Calculated properties

Q: What does PBEsol give for CaMg2As2 [P-3m1]?
A: The CBM effective mass is 0.36 m_e.